First-principles data

Compound & Case & Theory & Remark & Activation barrier from the adsorbed reactant [eV] \\
\hline
cod dissociation from adsorbed IrO(cod) on Ir(100) & cod: 1,5-cyclooctadiene & RPBE//rev-vdW-DF2 & further bonds break past the saddle & 2.53 \\